1. cubic nickel monoaluminide (NiAl) (space group Pm-3m), (1 1 1)-oriented surface, top Al atom on the Al termination, 16.5 Å thick (1×1) slab with opposite Ni and Al terminations, cut between layers 0.83 Å apart and relaxed: r²SCAN atomic displacement along the outward surface normal from the bulk-truncated position -0.05 Å, in-plane displacement from the bulk position 0.00 Å, q_Bader 1.25 e, minimum Al-Ni distance 2.427 Å
2. cubic titanium nitride (TiN) (space group Fm-3m), step running along the [011] direction on the (100) facet, single-height unreconstructed steps separated by 4.5 Å terraces on (3 -1 1), edge termination ranked second in stability by PBEsol at the centre of the chemical potential window, lowest coordination number 3 on Ti, 0.5 N atoms missing per period with respect to bulk and terraces, evaluated at the Ti site having 3 neighbours out to 2.53 Å: PBEsol displacement u⊥ from the bulk lattice site (normal to the vicinal plane, positive outwards) -0.19 Å, mean signed deviation of bond lengths from their bulk values -6.1 %, occupied d-band center relative to the Fermi level -2.72 eV
3. cubic ruthenium aluminide (RuAl) (space group Pm-3m), step running along the [1-10] direction on the (110) facet, stepped (3 3 -1) surface, 8.9 Å terraces separated by unreconstructed monolayer-high steps, edge termination favored by PBEsol at the middle of the chemical potential range, least coordinated site Al with 7 neighbors, 0.5 Al atoms per period above the bulk-plus-terrace count, evaluated for the Ru atom having 9 neighbors in a 3.09 Å radius: PBEsol displacement u⊥ from the bulk lattice site (normal to the vicinal plane, positive outwards) -0.06 Å, mean signed deviation of bond lengths from their bulk values -0.7 %, occupied d-band center relative to the Fermi level -1.81 eV
4. tungsten disilicide (WSi2), step running along the [1-10] direction on the (110) facet, C11b structure, unreconstructed, one layer high, from the vicinal (1 1 -1) surface with terraces 7.8 Å wide, lowest-energy edge termination in PBEsol at midway chemical potentials, whose least coordinated atom is Si with 5 neighbours, with 1 more Si atom per period than the crystal and its terraces would have, for the Si atom with 9 neighbours within 3.13 Å: PBEsol displacement u⊥ from the bulk lattice site (normal to the vicinal plane, positive outwards) 0.22 Å, mean signed deviation of bond lengths from their bulk values 1.3 %